Compound & Space group & Case & Theory & ¹⁷O isotropic hyperfine coupling constant [MHz] & b(¹⁷O) in A∥ = a + 2b [MHz] & C_Q(¹⁷O) [MHz] & Asymmetry parameter η & Voronoi atomic spin population ρ [electrons] & Site-projected net spin of p character (PAW sphere) [electrons] \\
\hline
quartz (silica) & P3221 & N_O-H_i pair, charge +1, spin 1/2, about C1 symmetry, nucleus: O with 2 Si at 1.61 to 1.62 Å, 3.26 Å from the atom with the most spin & DFT-HSE06 & -2.32 & -1.14 & -5.23 & 0.32 & 0.005 & 0.004 \\